amorphous InGaZnO4 (cooled at 270 K/ps), O atom (bonded to 1 Ga and 2 Zn; to 1 In, 1 Ga and 1 Zn without the defect; 3.23 Å from the defect) at an O vacancy holding one H (charge -1; as H on metal; the missing O was bonded to 2 In and 2 Zn; nearest metals Zn at 1.7 Å, Zn at 1.9 Å, In at 2.7 Å, In at 2.7 Å and Ga at 3.2 Å)
functional: HSE06 on r2SCAN geometries
remark: such values missed their lab check; a learned potential made the glass; metals trap two of the electrons, and in HSE06 such forms are almost never as stable as charge +1; includes a lasting rearrangement of the glass
¹⁷O C_Q: 4.40 MHz